Pd4NiAgIn6 in I4/mmm
functional: DFT-PBEsol
remark: without LO-TO splitting
highest zone-center phonon: 171 cm⁻¹

Mn3CoPtNi7 in Pmm2
functional: PET-OMat-S (machine-learned potential)
remark: without LO-TO splitting
highest zone-center phonon: 279 cm⁻¹